[r2SCAN meta-GGA] PtNi₅Sn₂ [#139], lead on the tin site, 1 out of 8: density of states within about 0.4 eV of the Fermi energy = 0.690 states/eV per atom
[PET-OMat-S (machine-learned potential)] BaSrCa₂Zn₄Sn₄ [#12]: polycrystalline shear wave velocity = 2.267 km s⁻¹, elastic Debye temperature θD = 247.0 K
[r2SCAN meta-GGA] SrCa2Au3 [P4/mmm], (101) surface, 6.9 Å film: density of states within about 0.2 eV of the Fermi energy = 0.514 states/eV per atom
[r2SCAN meta-GGA] MgMnC₂O₆ [#148], neutral magnesium-on-manganese antisite, supercell of 40 atoms: average outward breathing displacement of the defect's nearest neighbours = -0.059 angstrom, max. displacement of host atoms = 0.063 angstrom
[DFT (PBEsol)] CoPt2Ni2 [R3m]: cell volume per atom = 12.6 Å³ per atom
[r2SCAN+D3(BJ)] Mg₈YZn₄ [#12]: density of states within about 0.4 eV of the Fermi energy = 0.309 states/eV per atom
[DFT (PBEsol)] CaY₂In₉ [#123], tin on the indium site (site 1 of 4), 1 out of 18: substitution energy E_sub = -0.09 eV
[DFT (PBEsol)] Ag₂HgGeSe₄ [#121]: cell volume per atom = 25.8 Å³ per atom
[HSE06 hybrid DFT] SrYAuSe₃(010) [#11], thickness t = 8.2 Å: average nearest-neighbor distance = 2.642 angstrom, slab thickness d between the centres of the outermost atoms = 7.088 angstrom, minimum nearest-neighbour distance = 2.442 angstrom
[DFT-LDA] YbZnPb [#186] (remark: doubtful: it includes the strain energy of another functional's geometry): E_f = -0.47 eV per atom
[r2SCAN meta-GGA] BeCd₃HgS₅ [#1]: harmonic average of the effective mass of holes over crystal directions = 0.444 mₑ, excess enthalpy over a mechanical mixture of I4̄ BeCd₄S₅ and I4̄ BeHg₄S₅ = 0.104 meV atom⁻¹
[r2SCAN+D3(BJ)] Cd₃Hg₄Te₇ [#8], zinc on the mercury site (site 1 of 4), 1 out of 8: theoretical largest gap near EF = 0.323 eV, theoretical energy gap between occupied and unoccupied states = 0.323 eV